[PBEsol] W3MoCr2 [P4/mmm], (110) surface, 4.3 Å film: E_surf = 3.27 J m-2
[PET-OMAD-S (machine-learned potential)] AgGeSc [P-6m2, hexagonal], (11-20)-oriented surface, 6.5 Å film: E_surf = 1.34 J m-2
[LDA] BeSe₂Zn [Pmc2₁, orthorhombic], (010)-oriented surface, 6.6 Å film (remark: doubtful: it includes the strain energy of another functional's geometry): E_surf = 0.53 J m-2
[r2SCAN] CdO₆TeTi [P312, trigonal], (11-20)-oriented surface, 10.3 Å film: E_surf = 1.23 J m-2
[HISS] CsInP₂Zn [C2/m, monoclinic], (010)-oriented surface, 6.2 Å film (remark: doubtful: it includes the strain energy of another functional's geometry): E_surf = 0.55 J m-2
[HSE06] Br₆K₂V [C2/m, monoclinic], (001)-oriented surface, 11.8 Å film: E_surf = 0.05 J m-2
[N12] In₂NNi₆ [Fm-3m, cubic], (111)-oriented surface, 4.3 Å film (remark: doubtful: it includes the strain energy of another functional's geometry): E_surf = 1.49 J m-2
[MACE-MPA-0 (machine-learned potential)] As₄Ga₄SZn [R3m, rhombohedral], (11-20)-oriented surface, 4.0 Å film: E_surf = 0.48 J m-2
[PBEsol] Co₇V₃ [C2/m, monoclinic], (100)-oriented surface, 18.6 Å film (remark: doubtful: the cells may be in different spin or electronic states, so their differences needn't come from the stated change): E_surf = 3.06 J m-2
[LDA] Au₂CoZn₅ [I4/mmm, tetragonal], (100)-oriented surface, 3.9 Å film (remark: doubtful: it includes the strain energy of another functional's geometry): E_surf = 1.80 J m-2
[HSE06] Au₂Ga₂LaZn [P-3m1, trigonal], (11-20)-oriented surface, 8.7 Å film (remark: doubtful: it includes the strain energy of another functional's geometry): E_surf = 1.01 J m-2
[PBEsol] Ag₄Mg₂Sr [I4/mmm, tetragonal], (100)-oriented surface, 14.3 Å film: E_surf = 1.04 J m-2